tetragonal PtAu4 (I4/m) was studied in HSE06, where its density of states within about 0.2 eV of the Fermi energy equals 0.265 states/eV per atom.
orthorhombic ordered In0.25Ga0.75N (Amm2) (-2% biaxial strain parallel to (001)) was studied in PBEsol on HSE06 bands+SOC, where its directionally averaged electron mobility at 300 K equals 2210 cm2/V·s, its directionally averaged electron mobility in the plane of the applied strain at T = 300 K equals 2243 cm2/V·s, its electron drift mobility at 300 K, perpendicular to the strain plane equals 2144 cm2/V·s, its direction-averaged hole drift mobility at 300 K equals 146.8 cm2/V·s, its average hole mobility in the strained plane at 300 K equals 177.4 cm2/V·s and its μ_h (300 K, perpendicular to the strained plane) equals 85.48 cm2/V·s.
Within RPA@r²SCAN, orthorhombic Pd3PtAg4 (C222) is found to have a formation energy per atom of 0.0 eV/atom.
Within optB88-vdW, tetragonal Al2LaInSi (I4mm) is found to have a density of states within about 0.2 eV of the Fermi energy of 0.455 states/eV per atom.
tetragonal Sc3Pd2Ag (P4/mmm) was studied in HSE03, where its bulk modulus B equals 102 GPa.
Within AM05, NaLiBe2As2 (P-3m1) is found to have a formation energy per atom of -0.4 eV/atom.
Ca4PTe2Cl (I4/mmm) was studied in PBEsol, where its average volume per atom equals 28 A^3/atom.
Within HSE06+D3(BJ), rhombohedral SnWS4 (R3m) is found to have an electron effective mass of 0.78 m_e.
orthorhombic ScTiAg2 (Pmma) was studied in HSE06, where its computed electronic band gap equals 0.0 eV.
hexagonal Y3O (P6322) was studied in PBEsol, where its average volume per atom equals 22 A^3/atom.
SnPbSe4O12 (P-1) was studied in SCAN+rVV10, where its average volume per atom equals 15 A^3/atom.
Within PET-OMAD-S (machine-learned potential), monoclinic Sn6SeTe5 (C2/m) is found to have a bulk modulus B of 47 GPa.
orthorhombic TiMo2Ga9 (Fmmm) (at the lattice parameters of TiMo2Al9) was studied in BLYP, where its density of states within about 0.4 eV of the Fermi energy equals 0.424 states/eV per atom.
monoclinic Ti4B3C (Cm) was studied in PBEsol, where its average volume per atom equals 10 A^3/atom.
Within r2SCAN, RbZn2BO3Br2 (R32) is found to have an electron effective mass of 0.44 m_e.
Within MACE-MPA-0 (machine-learned potential), rhombohedral Pb3Sn2S5 (R-3m) is found to have a formation energy per atom of -0.5 eV/atom.
C54 TiGe2 (Fddd) (+2% biaxial strain parallel to (100)) was studied in PET-OMat-S (machine-learned potential), where its E_strain equals 10.36 meV/atom and its average of the two in-plane principal stresses (tension taken as positive) equals 4.947 GPa.
hexagonal ScNiAl (P63/mmc) was studied in SG4, where its computed electronic band gap equals 0.0 eV.
monoclinic Ba2Ti3O8 (C2/m) was studied in rSCAN (remark: doubtful: it includes the strain energy of another functional's geometry), where its formation energy per atom equals -3.4 eV/atom.
Within PBEsol, hexagonal Ni4ZnAs3 (P-6m2) is found to have a c33 of 223.9 GPa, a c44 of 77.10 GPa, a Voigt-Reuss-Hill Poisson ratio ν_VRH of 0.357, a polycrystalline longitudinal elastic wave velocity v_l of 5.193 km/s, a polycrystalline transverse sound velocity of 2.446 km/s and an elastic-constant Debye temperature T_D of 342.5 K.
Within HISS, Mg2Cu3P (R-3m) (on the lattice of Mg2Cu3As) is found to have a density of states within about 0.2 eV of the Fermi energy of 0.242 states/eV per atom.
Within r2SCAN, tetragonal Ti4Pt4In2BiSb (I-4) (under uniaxial strain of +4.5% in the [110] direction) is found to have an average volume per atom of 20 A^3/atom.
Within PET-OMat-S (machine-learned potential), PdAuCuIn (Pmmm) is found to have a bulk modulus B of 123 GPa.
RuPt2RhAl2 (P-4m2) was studied in PET-MAD-S 1.6 (machine-learned potential) (remark: doubtful: the cell is unstable against strain in DFT), where its c11 equals 183.8 GPa, its c12 equals 162.8 GPa, its c13 equals 157.9 GPa, its c33 equals 224.0 GPa and its c44 equals -0.92 GPa.